Task: estimate the HSE06 result for the (Ti$_\text{Al}$–Be$_\text{Al}$) defect complex in wurtzite aluminum nitride in P6$_{3}$mc (charge +1, spin 1/2, about Cs symmetry, nucleus: N with 4 Al at 1.89 to 1.90 Å, 2.89 Å from the atom with the most spin, mean of 2 alike).
Answer: isotropic ¹⁴N hyperfine coupling a 3.50 MHz, axial ¹⁴N hyperfine coupling b (A∥ = a + 2b) 2.48 MHz, quadrupole coupling eQVzz/h of ¹⁴N 0.20 MHz, field-gradient asymmetry η 0.48, net spin on the atom (in its Voronoi cell) 0.043 electrons and net s spin on the atom (in its PAW sphere) 0.002 electrons

Task: estimate the DD-PBE0 on HSE06 geometries result for Al on B's site next to O on N's site in h-BN in P63/mmc (at the measured lattice, charge 0, spin 1/2, about Cs symmetry, nucleus: N with 3 B at 1.45 to 1.51 Å and 1 Al at 2.26 Å, 1.51 Å from the atom with the most spin).
Answer: isotropic ¹⁴N hyperfine coupling a 31.0 MHz, axial ¹⁴N hyperfine coupling b (A∥ = a + 2b) 4.46 MHz, quadrupole coupling eQVzz/h of ¹⁴N 0.79 MHz and net spin on the atom (in its Voronoi cell) 0.089 electrons

Q: What does HSE06 give for the (O$_\text{N}$–Li$_\text{Ga}$) defect complex in wurtzite gallium nitride in P6$_{3}$mc (charge 0, spin 1/2, about Cs symmetry, nucleus: N with 3 Ga at 1.94 Å, with the most spin)?
A: The isotropic ¹⁴N hyperfine coupling a is 28.7 MHz, the axial ¹⁴N hyperfine coupling b (A∥ = a + 2b) is 36.3 MHz, the quadrupole coupling eQVzz/h of ¹⁴N is 4.39 MHz, the field-gradient asymmetry η is 0.02, the net spin on the atom (in its Voronoi cell) is 0.785 electrons and the net s spin on the atom (in its PAW sphere) is 0.020 electrons.

Task: estimate the r2SCAN on HSE06 geometries result for N on O's site next to Sn on Ga's site in beta-Ga2O3 in C2/m (charge +1, spin 1/2, on the Ga site with 6 O at a mean 2.00 Å and the O site with 3 Ga at a mean 1.87 Å, about Cs symmetry, nucleus: N with 2 Ga at 1.89 Å and 1 Sn at 2.05 Å, part of the defect and with the most spin) (remark: in a test radical the isotropic part was over 25% off the all-electron value).
Answer: isotropic ¹⁴N hyperfine coupling a 61.4 MHz and axial ¹⁴N hyperfine coupling b (A∥ = a + 2b) 40.8 MHz

Task: estimate the r2SCAN on HSE06 geometries result for the (Ti$_\text{Hf}$–N$_\text{O}$) defect complex in hafnium silicate (HfSiO$_{4}$) in I4$_{1}$/amd (charge 0, spin 1/2, about Cs symmetry, nucleus: N with 1 Si at 1.73 Å, 1 Ti at 2.06 Å and 1 Hf at 2.31 Å, part of the defect and with the most spin) (remark: in a test radical the isotropic part was over 25% off the all-electron value).
Answer: isotropic ¹⁴N hyperfine coupling a 50.7 MHz and axial ¹⁴N hyperfine coupling b (A∥ = a + 2b) 38.4 MHz

Task: estimate the r2SCAN on HSE06 geometries result for the point defect Ir$_\text{i}$ in β-silicon nitride (charge +2, spin 1/2, about Ci symmetry, nucleus: N with 3 Si at 1.75 to 1.76 Å and 1 Ir at 2.53 Å, 2.53 Å from the atom with the most spin, mean of 2 alike) (remark: in a test radical the isotropic part was over 25% off the all-electron value).
Answer: isotropic ¹⁴N hyperfine coupling a 23.3 MHz and axial ¹⁴N hyperfine coupling b (A∥ = a + 2b) 6.84 MHz

Task: estimate the r2SCAN on HSE06 geometries result for N on O's site next to Ti on Hf's site in monoclinic HfO2 in P21/c (charge +2, spin 1/2, on the O site with 3 Hf at a mean 2.08 Å, about C1 symmetry, nucleus: N with 1 O at 1.37 Å, 1 Ti at 2.01 Å and 1 Hf at 2.34 Å, part of the defect and with the most spin) (remark: in a test radical the isotropic part was over 25% off the all-electron value).
Answer: isotropic ¹⁴N hyperfine coupling a 58.5 MHz and axial ¹⁴N hyperfine coupling b (A∥ = a + 2b) 40.8 MHz

Task: estimate the DD-PBE0 on HSE06 geometries result for the (N$_\text{O}$–Al$_\text{Si}$) defect complex in sinoite (disilicon dinitride oxide) (charge 0, spin 1, about C1 symmetry, nucleus: N with 1 Si at 1.75 Å and 1 Al at 1.88 Å, part of the defect and with the most spin).
Answer: isotropic ¹⁴N hyperfine coupling a 21.1 MHz, axial ¹⁴N hyperfine coupling b (A∥ = a + 2b) -21.0 MHz, quadrupole coupling eQVzz/h of ¹⁴N -5.34 MHz and net spin on the atom (in its Voronoi cell) 1.713 electrons

Task: estimate the HSE06 result for the (Y$_\text{Ge}$–N$_\text{O}$) defect complex in hexagonal germanium dioxide (charge +1, spin 1/2, about C1 symmetry, nucleus: N with 1 O at 1.33 Å, 1 Ge at 1.89 Å and 1 Y at 2.37 Å, part of the defect and with the most spin) (remark: a lower, rearranged state exists).
Answer: isotropic ¹⁴N hyperfine coupling a 28.6 MHz, axial ¹⁴N hyperfine coupling b (A∥ = a + 2b) 35.6 MHz, net spin on the atom (in its Voronoi cell) 0.686 electrons, net s spin on the atom (in its PAW sphere) 0.018 electrons and net p spin on the atom (in its PAW sphere) 0.447 electrons

Task: estimate the PBEsol on HSE06 geometries result for the (N$_\text{O}$–F$_\text{O}$) defect complex in zircon-type ZrSiO$_{4}$ (charge -1, spin 1/2, about Cs symmetry, nucleus: N with 1 Si at 1.63 Å and 2 Zr at 2.06 to 2.15 Å, part of the defect, 4.63 Å from the atom with the most spin) (remark: this charge is never the stable one).
Answer: isotropic ¹⁴N hyperfine coupling a -0.02 MHz, axial ¹⁴N hyperfine coupling b (A∥ = a + 2b) 0.03 MHz, quadrupole coupling eQVzz/h of ¹⁴N 0.54 MHz and net spin on the atom (in its Voronoi cell) 0.000 electrons

Q: What does DD-PBE0 on HSE06 geometries give for N on O's site next to N on O's site in anatase TiO2 in I41/amd (charge -1, spin 1/2, about C1 symmetry, nucleus: N with 3 Ti at 1.96 to 2.05 Å, part of the defect and with the most spin) (remark: this charge is never the stable one)?
A: The isotropic ¹⁴N hyperfine coupling a is 16.9 MHz, the axial ¹⁴N hyperfine coupling b (A∥ = a + 2b) is 32.6 MHz, the quadrupole coupling eQVzz/h of ¹⁴N is 5.51 MHz and the net spin on the atom (in its Voronoi cell) is 0.743 electrons.